Simulation summary

We ran r²SCAN on HSE06 geometries on N at an interstitial site (N_i) in monoclinic ZrO2 (P21/c) (charge 0, spin 1/2, about C1 symmetry, nucleus: Zr with 7 O at 2.05 to 2.35 Å and 1 N at 2.74 Å, 2.74 Å from the atom with the most spin) (remark: this charge is never the stable one) and found that its quadrupolar coupling constant of ⁹¹Zr is -40.4 MHz and its site spin magnetisation (Voronoi-cell integration) is 0.004 electrons.